Calculated properties

La5Ni2Ge5 (space group C2/m) by r²SCAN => small-sphere absorption in water over the 400–700 nm range 16 μm²/μm³, small-sphere absorption in water over the 700–1350 nm range 6.5 μm²/μm³
orthorhombic Rh₂Ti (space group Cmmm, No. 65) by r²SCAN => small-sphere absorption in water over the 400–700 nm range 7.5 μm²/μm³, small-sphere absorption in water over the 700–1350 nm range 3.1 μm²/μm³
orthorhombic CrV₂Si (space group Ama2, No. 40) by r²SCAN => small-sphere absorption in water over the 400–700 nm range 8.9 μm²/μm³, small-sphere absorption in water over the 700–1350 nm range 3.1 μm²/μm³
orthorhombic AlCu₁₄Si (space group Amm2, No. 38) by r²SCAN => small-sphere absorption in water over the 400–700 nm range 21 μm²/μm³, small-sphere absorption in water over the 700–1350 nm range 2.6 μm²/μm³